Simulation summary

PaMn2GaGe (#107); DFT-r2SCAN; maximum local magnetic moment: 3.55 μB; magnetisation μ0M: 0.00 T; magnitude of the spin polarization at the Fermi level: 0.00 %; energy of the lowest non-ferromagnetic order relative to the ferromagnetic state: -83 meV per magnetic atom